First-principles data

transition-state theory on rev-vdW-DF2//r2SCAN+rVV10 (no better than guessing on published processes) gives the initial uptake of MoOCl4 after the inhibitor pyridine (100 Pa; a full layer wherever it stays) on uncovered TiN(100) compared with amorphous SiO2 having an OH density of 4.1 nm⁻² (p_precursor = 10 Pa) (remark: this method missed its lab check on sticking probabilities; first steps on ideal surfaces, not a film's selectivity; one patch of a glass that a learned potential made; the slab has a lower form; this approach missed its lab check on selectivity; uptake on TiN(100) may be too high) a log₁₀(r(TiN(100))/r(SiO2)), T = 250 °C of 2.3 and a log₁₀(r(TiN(100))/r(SiO2)), T = 550 °C of 3.2. r2SCAN+rVV10 gives layered hexagonal (held flat) ZnO with uncompensated vacancies on 2.08% of the O sites (stress-free, Zn48O47 cell) an effective coordination number of zinc of 4.3, an average first-shell bond length of Zn of 2.024 Å, an effective coordination number of oxygen of 4.4 and an average first-shell bond length of O of 2.022 Å. GGA-PBEsol predicts that GaN [P63mc] (wurtzite structure, in tension along [2-1-10], other stresses relaxed) (remark: not checked against measurements) has an engineering strain corresponding to the ideal tensile strength of 25 %. rev-vdW-DF2 gives CH3C(CH2)NH2_ads → CH3C(CH)NH2_ads + H_ads on silicon-terminated CoSi2(111) (remark: this method missed its lab check) an activation energy (E_a) relative to the adsorbed reactant state of 0.63 eV and an E_a,app (from the gas-phase reactant) of -0.53 eV. optB88-vdW//rev-vdW-DF2 predicts that the reaction MoO(C6H6)* → MoO* + C6H6* on Mo(321) (remark: the same calculation in rev-vdW-DF2 missed its lab check; no saddle was found on the path) has a proposed-path barrier height above the adsorbed initial state of 0.33 eV. ωB97X-D3(BJ) predicts that gaseous GeBrI3⁺ (doublet, rearranged, cation of: bromotriiodogermane) has a Hirshfeld charge on Ge of 0.29 e, a Hirshfeld charge on Br of 0.04 e, a least positive iodine partial atomic charge (Hirshfeld) of 0.14 e, a highest q_Hirshfeld among the I atoms of 0.27 e, a Hirshfeld N_α − N_β for the Ge atom of 0.01 and a Hirshfeld N_α − N_β for the Br atom of 0.00. r2SCAN on r2SCAN+rVV10 geometries predicts that an O atom (in Cl3H2HfO3Zr; bonded to H, Hf and Zr) of the adsorbed product of the step Hf-O-H* + ZrCl4 → Hf-O-ZrCl3* + HCl (earlier: HfCl4 binds at O-H and loses Cl as HCl, then H2O replaces the grafted group's Cl with OH, releasing HCl (three times)) on OH-terminated α-cristobalite SiO2(101) bearing 4.9 single Si–OH groups per square nanometer (surface concentration Γ = 0.61 nm⁻²) (remark: the product may have lower forms) has a Bader effective charge of oxygen in the ground state of -1.32 e, a final-state partial charge on O from Bader analysis, including the charge of the core hole of -0.82 e and a Bader electrons gained by the adsorbate upon core-hole creation (overestimates the charge transfer) of 0.13. r2SCAN ΔSCF gives an N atom (bonded to 3 Ti at 2.10 to 2.15 Å and 2 Zr at 2.15 to 2.19 Å; 3.6 Å from the defect's centre; 1.3 Å outside the electrode's outer plane that the polarization points towards) at Al on Ti's site (in the electrode's outer plane that the polarization points towards) in a stack of orthorhombic-phase Hf0.5Zr0.5O2 with TiN(111) top and bottom electrodes (remark: atoms' shifts narrowly missed their lab check; one small model of the interface; includes a wider rearrangement of the stack; atoms move off their sites; the stack's own moments are left out) a defect-induced shift in the N 1s binding energy of the same atom of -0.35 eV. r2SCAN + Boltzmann transport with a constant relaxation time predicts that Na2Au intermetallic [I4/mcm] (crystal structure from r2SCAN) (remark: this method missed its lab check on Hall coefficients for a constant mean free path; a component's sign depends on the scattering that is assumed; so anisotropic that a polycrystal's value can lie far from the mean) has an ordinary R_H at 295 K (H ∥ a, low-field limit, negative if electron-like) of -1.35 ×10⁻¹⁰ m³/C, an initial slope dρ_H/dB of the ordinary Hall resistivity at 295 K for B ∥ c (negative if electron-like) of 1.78 ×10⁻¹⁰ m³/C and an ordinary Hall coefficient R_0 in the weak-field limit at 295 K, averaged over directions (negative for electron-like carriers) of -0.310 ×10⁻¹⁰ m³/C. rev-vdW-DF2//r2SCAN+rVV10 gives the reaction AlBr2* + F* + SiBr4(g) → AlBr3* + SiFBr3(g) at a top Al atom (originally bonded to 5 F) on glassy AlF3 (periodic surface cell, 1.39 nm² in area) (remark: not checked against measurements; a state may be metastable; one site of one small amorphous model) an energy of reaction for ligand uptake of 0.64 eV. r2SCAN-D4//ωB97X-D3(BJ) predicts that the formation of the HfH2F⁺/F⁻ ion pair in electron collisions with free HfH2F2 molecules (remark: not checked against measurements) has a 0 K thermochemical threshold energy of 11.47 eV. PBEsol ΔSCF on HSE06 geometries gives an O atom (bonded to 2 Si at 1.62 Å with an angle of 122°; 6.2 Å into the amorphous SiO2 from the interface) in a stack of interface model of orthorhombic Hf0.5Zr0.5O2(100) on a-SiO2 (remark: atoms' shifts narrowly missed their lab check; one small model of the interface; the alloy is an ordered stand-in; includes this model's interface dipole) an O 1s core-level shift relative to the mean binding energy inside orthorhombic Hf0.5Zr0.5O2 of 1.74 eV, an initial-state part of the O 1s shift (relative to the mean line inside the orthorhombic Hf0.5Zr0.5O2) of -0.07 eV and a final-state (screening) part of the O 1s shift (relative to the mean line inside the orthorhombic Hf0.5Zr0.5O2) of 1.81 eV. HSE06 ΔSCF on r2SCAN+rVV10 geometries gives a surface O atom (bonded to 2 H and Hf; donating an H bond to O; 0.4 Å above the adsorbate-free surface's top heavy atom) beside reacted tBuCOOH (split into C5H9O2 (on Hf) and H (on O)) on HfO2(-111) (monoclinic, hydroxylated, 2.3 terminal OH nm⁻² + 2.3 bridging OH nm⁻²) (surface concentration Γ = 0.76 nm⁻²) (remark: its lab check passed, but had no case like this; other products may be lower) an O 1s core-electron binding energy (CEBE) from the adsorbate-free substrate's vacuum level on a scale anchored to one measured line of 538.50 eV and an oxygen 1s core-electron binding energy shift (ΔCEBE) from the same level in the substrate of 3.30 eV. rev-vdW-DF2 gives W on Mo's site beside O on S's site in free-standing monolayer 2H-MoS2 a ground-state charge for electron chemical potential at midgap of 0.00 e. ωB97X-D3(BJ) gives the pre-reaction complex of the gas-phase ligand exchange SiCl(CH3)3 + AlCl3 → SiCl2(CH3)2 + Al(CH3)Cl2 (2S+1 = 1) a S_rel (298 K, 1 bar, separated reactants as zero) of -151.6 J/(mol K), a bond length d_Cl–Al of the additional bond between the two reacting species of 2.36 Å, a MBO(Cl–Al) for the additional bond between reactants 1 and 2 of 0.55 and a net Hirshfeld charge on the first reactant moiety of 0.31 e. PBEsol on r2SCAN+rVV10 geometries gives a freestanding Hf0.5Zr0.5O2 membrane with (-111) faces and 6 cation layers, derived from the monoclinic P21/c polymorph (Hf and Zr in alternate planes, bare, doped with 1 La for Hf and 1 interstitial H per 44 Å² cell, dopants in the second cation layer) (remark: not checked against measurements) an E_sol (from H2O and hexagonal La2O3, releasing m-HfO2) of 0.715 eV per La and a change in E_vac(dopant side) − E_vac(far side) due to doping of 0.54 eV. r2SCAN+rVV10//rev-vdW-DF2 predicts that HCN on N-precovered Ru(0001) (5.9 N/nm²) (slab area 1.02 × 10⁻¹⁴ cm² per cell) (remark: the same calculation in rev-vdW-DF2 missed its lab check on clean surfaces) has an adsorption energy, with more negative values meaning stronger binding of -1.38 eV and an adsorption energy penalty vs. the clean surface (positive = weaker binding) of 0.92 eV. r2SCAN ΔSCF on r2SCAN+rVV10 geometries predicts that a Si atom (in C3H9Si; bonded to 3 C, and to N of the surface) of the adsorbed product of the step N-H* + SiMe3(NMe2) → N-SiMe3* + HNMe2 on amorphous Si3N4 with NH2 and NH surface densities of 4.3 and 4.3 nm⁻², respectively (surface concentration Γ = 0.86 nm⁻²) (remark: not checked against measurements; one small patch, and a learned potential made the glass; the surface is metastable, as it has a lower form; the product may have lower forms) has a chemical shift of the silicon 2p3/2 binding energy relative to Si with one N and 3 C neighbours in N,N-dimethyltrimethylsilylamine vapour of -1.36 eV, an initial-state part of the Si 2p3/2 shift (relative to Si bonded to N and 3 C in gaseous SiMe3(NMe2)) of -0.33 eV and a final-state (screening) part of the Si 2p3/2 shift (relative to Si bonded to N and 3 C in gaseous SiMe3(NMe2)) of -1.03 eV. ωB97M-V/SMD//B3LYP-D4 gives Si–Si bond scission by H2F3⁻ in water for the silicon model cluster Si(SiH3)(OH)2–SiH3 (3 extra explicit H2O, [etchant] = 1 M, associative pathway) (remark: this method missed its lab check) an effective activation Gibbs energy at 25 °C (maximum rise above the lowest preceding minimum, reactants included) of 48.4 kJ mol⁻¹, a log10(k_Eyring/s⁻¹) per bond at 25 °C with 1 mol/L etchant of 4.3 and a log_10 of the second-order transition-state theory rate constant per bond in M⁻¹ s⁻¹ (25 °C, dilute limit) of 4.3. DFT-LDA predicts that Sr-substituted ZrO2 in the monoclinic P21/c structure (6.25% of cation sites, filled layer by layer in adjacent planes normal to the polar phase's c axis) with charge-balancing vacancies on 3.12% of the O sublattice (Zr30Sr2O62 cell at its equilibrium lattice parameters) has a direction-averaged clamped-strain static permittivity of 19.1, an ε_min^S (static, smallest principal value) of 16.4, an intermediate principal component of the static permittivity tensor (clamped) of 19.6 and a largest principal low-frequency dielectric constant, clamped (fixed strain) of 21.3. r2SCAN+rVV10 predicts that tetrakis(dimethylamido)hafnium adsorbed on a full inhibitor layer of ethanol (bound by EtOH + OH* → C2H5O* + H2O; 5.4 per nm²) on amorphous Al2O3 with 7.2×10¹⁴ OH/cm² (1.11 nm² of surface per supercell) (remark: not checked against measurements; one patch of a glass that a learned potential made; the slab has a lower form) has a non-dissociative adsorption energy (negative if bound) of -0.82 eV. GGA-PBEsol gives layered hexagonal GaN doped with 16.7 cat% Y, held flat (in-plane cell vectors of the wurtzite phase's (0001) plane scaled by +2% biaxial strain, one special quasi-random Ga40Y8N48 cell) (remark: not checked against measurements) an a of 3.353 Å and a cell length c of 4.900 Å. RPBE//rev-vdW-DF2 predicts that the reaction ZnCl2* → ZnCl* + Cl* on Co(0001) (remark: the saddle is mainly another motion than the bond's breaking; further bonds break past the saddle) has an activation energy (E_a) relative to the adsorbed reactant state of 0.08 eV and an E_a,app (from the gas-phase reactant) of -0.43 eV. LAK on r2SCAN geometries gives an O atom (bonded to 2 In and 2 Zn; 2.94 Å from the defect) at an O vacancy holding one H (charge -1; as H on metal; the missing O was bonded to 3 In and 1 Ga; nearest metals Ga at 1.6 Å, In at 2.2 Å, In at 2.4 Å, In at 2.5 Å and Ga at 3.4 Å) in amorphous In-Ga-Zn oxide (In:Ga:Zn = 2:1:2) (remark: such values missed their lab check; a learned potential made the glass; the structure isn't a minimum in HSE06; it may ionize in a larger cell; metals trap two of the electrons, and in HSE06 such forms are almost never as stable as charge +1) an oxygen-17 quadrupolar coupling C_Q of -1.73 MHz.